According to r²SCAN molecular dynamics, one impact of a neutral 75 eV Ar atom on pristine W(110) (normal incidence, impact parameters 0.87 Å to top-layer W and 0.84 Å to W at depth 2.1 Å, slab at 0 K, depth measured from the topmost host atom, positive inward) (remark: one trajectory, not a mean) has a kinetic energy carried by the projectile 0.7 fs into the trajectory of 75.02 eV, a kinetic energy carried by the projectile 4.1 fs into the trajectory of 74.98 eV, a kinetic energy carried by the projectile 7.5 fs into the trajectory of 74.76 eV, a kinetic energy carried by the projectile 10.9 fs into the trajectory of 73.69 eV, a kinetic energy carried by the projectile 14.4 fs into the trajectory of 66.67 eV and a kinetic energy carried by the projectile 18.4 fs into the trajectory of 34.54 eV.